Calculated properties

Compound & Case & Theory & Remark & ΔE$_{ads}$ (negative means binding) [eV] \\
\hline
Al(NMe2)3 adsorbed on α-quartz SiO2(0001) with 9.7 geminal silanols per nm² & associative (non-dissociative) adsorption at 0.70 nm⁻² & rev-vdW-DF2//r²SCAN+rVV10 & the same calculation in r2SCAN+rVV10 missed its lab check; counts from the monomer, though the vapour can be largely dimers; at best metastable, as a reacted form is lower in r2SCAN+rVV10 & -0.31 \\